DFT results

Crystal & System & Functional & Shortest N–Ir bond length between adsorbate and surface [Å] & d$_{max}$(N-H) within the adsorbate [Å] \\
\hline
NH$_{3}$ adsorbed on the (111) face of iridium after preadsorption of 1.2 C5H4CH3 groups per nm² & surface cell area 1.61 nm² & rev-vdW-DF2 & 2.15 & 1.03 \\